[r2SCAN] CaAl2S4 [Fddd]: electron density of states mass = 0.79 m_e, effective density of conduction states at 300 K = 1.8e+19 per cm³, distance to the next conduction band = 0.16 eV, hole mass = 0.98 m_e, hole density of states mass = 1.9 m_e, effective density of valence states at 300 K = 6.3e+19 per cm³
[r²SCAN+rVV10] trigonal PuScRbBr₆ [P3̄1c, trigonal]: electron density of states mass = 7.3 m_e, effective density of conduction states at 300 K = 5e+20 per cm³, distance to the next conduction band of its spin = 0.00 eV, distance to the conduction bottom of the other spin = 0.46 eV, hole mass = 29 m_e, hole density of states mass = 7.5 m_e
[r²SCAN+rVV10] triclinic MnK₂Se₂S [P1̄, triclinic]: electron density of states mass = 8.4 m_e, effective density of conduction states at 300 K = 6.1e+20 per cm³, distance to the next conduction band of its spin = 0.01 eV, hole mass = 7.7 m_e, hole density of states mass = 8.7 m_e, effective density of valence states at 300 K = 6.4e+20 per cm³
[r²SCAN+rVV10] KTlIn2I4 [P2/m]: electron density of states mass = 0.48 m_e, effective density of conduction states at 300 K = 8.3e+18 per cm³, distance to the next conduction band = 0.17 eV, hole mass = 0.34 m_e, hole density of states mass = 0.50 m_e, effective density of valence states at 300 K = 8.8e+18 per cm³
[r²SCAN+rVV10] triclinic C₁₃H₁₀ClN₃O₃ [P1̄, triclinic]: electron density of states mass = 6.3 m_e, effective density of conduction states at 300 K = 4e+20 per cm³, distance to the next conduction band = 0.10 eV, hole mass = 2.3 m_e, hole density of states mass = 3.0 m_e, effective density of valence states at 300 K = 1.3e+20 per cm³
[r2SCAN] Cu2HgSiS4 [I-42m]: electron density of states mass = 0.19 m_e, effective density of conduction states at 300 K = 2.2e+18 per cm³, distance to the next conduction band = 1.57 eV, hole mass = 1.0 m_e, hole density of states mass = 2.8 m_e, effective density of valence states at 300 K = 1.2e+20 per cm³
[r2SCAN] monoclinic Y₆C₃SeS₂ [C2/m, monoclinic]: electron density of states mass = 0.58 m_e, effective density of conduction states at 300 K = 1.1e+19 per cm³, distance to the next conduction band = 0.84 eV, hole mass = 0.46 m_e, hole density of states mass = 0.65 m_e, effective density of valence states at 300 K = 1.3e+19 per cm³
[r²SCAN+U] monoclinic Fe₂Ca₃Si₄O₁₄ [C2/c, monoclinic]: electron density of states mass = 22 m_e, effective density of conduction states at 300 K = 2.6e+21 per cm³, distance to the next conduction band of its spin = 0.00 eV, distance to the conduction bottom of the other spin = 0.07 eV, hole mass = 3.5 m_e, hole density of states mass = 3.1 m_e
[r²SCAN+rVV10] rhombohedral Bi₆PbS₁₀ [R3̄m, rhombohedral]: electron density of states mass = 0.45 m_e, effective density of conduction states at 300 K = 7.5e+18 per cm³, distance to the next conduction band = 0.02 eV, hole mass = 0.98 m_e, hole density of states mass = 0.85 m_e, effective density of valence states at 300 K = 2e+19 per cm³
[r²SCAN+U] BaVO(H2PO4)(PO4)·H2O [P21/c]: electron density of states mass = 15 m_e, effective density of conduction states at 300 K = 1.4e+21 per cm³, distance to the next conduction band of its spin = 0.00 eV, distance to the conduction bottom of the other spin = 0.75 eV, hole mass = 11 m_e, hole density of states mass = 7.6 m_e
[r²SCAN+rVV10] orthorhombic SnBa₂Se₃F₂ [Pnma, orthorhombic]: electron density of states mass = 1.2 m_e, effective density of conduction states at 300 K = 3.3e+19 per cm³, distance to the next conduction band = 0.00 eV, hole mass = 1.4 m_e, hole density of states mass = 2.5 m_e, effective density of valence states at 300 K = 1e+20 per cm³
[r²SCAN+rVV10] monoclinic Hg₂SeBrCl [C2/m, monoclinic]: electron density of states mass = 0.31 m_e, effective density of conduction states at 300 K = 4.3e+18 per cm³, distance to the next conduction band = 0.63 eV, hole mass = 2.1 m_e, hole density of states mass = 3.1 m_e, effective density of valence states at 300 K = 1.3e+20 per cm³
[r2SCAN] tetragonal GaCs₂F₅ [P4/mmm, tetragonal]: electron density of states mass = 0.57 m_e, effective density of conduction states at 300 K = 1.1e+19 per cm³, distance to the next conduction band = 1.77 eV, hole mass = 11 m_e, hole density of states mass = 7.1 m_e, effective density of valence states at 300 K = 4.8e+20 per cm³
[r2SCAN] FeAsTe [P21]: electron density of states mass = 6.3 m_e, effective density of conduction states at 300 K = 3.9e+20 per cm³, distance to the next conduction band = 0.00 eV, hole mass = 2.9 m_e, hole density of states mass = 4.5 m_e, effective density of valence states at 300 K = 2.4e+20 per cm³
[r2SCAN] hexagonal BiB₃F₁₂ [P6₃/m, hexagonal]: electron density of states mass = 4.3 m_e, effective density of conduction states at 300 K = 2.3e+20 per cm³, distance to the next conduction band = 0.00 eV, hole mass = 12 m_e, hole density of states mass = 21 m_e, effective density of valence states at 300 K = 2.5e+21 per cm³
[r²SCAN+rVV10] cubic DyNaFr₂Br₆ [Fm3̄m, cubic]: electron density of states mass = 4.2 m_e, effective density of conduction states at 300 K = 2.1e+20 per cm³, distance to the next conduction band = 0.00 eV, hole mass = 1.9 m_e, hole density of states mass = 7.3 m_e, effective density of valence states at 300 K = 5e+20 per cm³